{"formula": "As3MoNb", "sg": "#12", "xc": "PET-OMAD-S (machine-learned potential)", "bulk modulus [GPa]": 103}
{"formula": "ZrTiPd2Si2", "sg": "R3m", "xc": "r2SCAN", "bulk modulus [GPa]": 153}